First-principles data

compound  symmetry  case  method  remark  result
Pd7Au3  C2/m  -  PBEsol  -  density of states within about 0.2 eV of the Fermi energy 1.286 states/eV per atom; Hill-averaged shear modulus G_H 50.02 GPa; Hill-averaged Young's modulus 138.3 GPa; Poisson's ratio (Voigt–Reuss–Hill average) 0.382; longitudinal wave speed c_L in a polycrystal 4.244 km/s; v_t (polycrystal) 1.855 km/s
CSi4  I-4m2  -  LDA  -  density of states within about 0.2 eV of the Fermi energy 0.094 states/eV per atom
RhIrCr2Zr4  P4/mmm  in the Nb4Cr2IrRh lattice  OFR2  -  density of states within about 0.2 eV of the Fermi energy 0.644 states/eV per atom; spin polarization around the Fermi energy -39.74 %; highest spin magnetic moment among all atomic sites 0.914 Bohr magnetons
Ni7Ta  P-6m2  -  LDA (VWN)  doubtful: the average over energy may be far from the value at the Fermi level itself, and can even change the other way  density of states within about 0.2 eV of the Fermi energy 1.380 states/eV per atom
Cd3ZnS2Se2  R-3m  -  N12  doubtful  density of states within about 0.2 eV of the Fermi energy 0.172 states/eV per atom
WSn2Se4Te2  P3m1  -  r2SCAN+rVV10  -  density of states within about 0.2 eV of the Fermi energy 0.218 states/eV per atom
Y2LaCaTe4  P2/m  uniaxial strain ∥ [001]: +1.6%, transverse dimensions constant  HSE06  -  density of states within about 0.2 eV of the Fermi energy 0.455 states/eV per atom
Pt6Cu2Zn  Fmmm  on the lattice of Au6Cu2Zn  PBEsol  -  density of states within about 0.2 eV of the Fermi energy 1.065 states/eV per atom; Hill-averaged shear modulus G_H 42.73 GPa; Hill-averaged Young's modulus 116.2 GPa; Poisson's ratio (Voigt–Reuss–Hill average) 0.360; longitudinal wave speed c_L in a polycrystal 3.456 km/s; v_t (polycrystal) 1.616 km/s
CoAgCu3  R3m  -2% biaxial strain in the (0001) plane  r2SCAN  -  density of states within about 0.2 eV of the Fermi energy 0.402 states/eV per atom; spin polarization around the Fermi energy -33.62 %; highest spin magnetic moment among all atomic sites 1.943 Bohr magnetons; strain energy E_s 11.38 meV atom⁻¹; average in-plane normal stress (+ tensile, − compressive) -7.378 GPa
PtCo2GeSi2  P4/mmm  in the Co2NiGeSi2 lattice  LDA  -  density of states within about 0.2 eV of the Fermi energy 0.784 states/eV per atom
MoIrNi  P21/m  -  LDA  -  density of states within about 0.2 eV of the Fermi energy 0.759 states/eV per atom
AlHg7  Fm-3m  in the Au7Al lattice  LDA  doubtful  density of states within about 0.2 eV of the Fermi energy 0.262 states/eV per atom
BiTi2Sb3  Fmm2  ε_biax = -0.5% in the (001) plane  PBEsol  -  density of states within about 0.2 eV of the Fermi energy 0.370 states/eV per atom; strain energy E_s 0.724 meV atom⁻¹; average in-plane normal stress (+ tensile, − compressive) -0.958 GPa
TiNb5Si3  R3  -  PBEsol  -  density of states within about 0.2 eV of the Fermi energy 0.505 states/eV per atom
Ti6O  P-31m  -  r2SCAN  -  density of states within about 0.2 eV of the Fermi energy 0.684 states/eV per atom
Cr3W2N5  P-6m2  -  WC  -  density of states within about 0.2 eV of the Fermi energy 0.796 states/eV per atom